{"compound": "AuI", "space_group": "I41/amd", "method": "r2SCAN+rVV10, averaged at 300 K", "direction-averaged hole mass [m_e]": 0.78}
{"compound": "alpha-sodium antimony disulfide", "method": "a calculation of effective masses (r2SCAN on HSE06's structure, without spin-orbit coupling)", "direction-averaged hole mass [m_e]": 0.45, "conduction-band density of states effective mass [m_e]": 2.18, "minimum directional electron effective mass [m_e]": 0.27, "heaviest principal electron mass [m_e]": 6.51, "splitting between the lowest and next conduction bands at the conduction band minimum [eV]": 0.07, "hole DOS mass [m_e]": 0.47}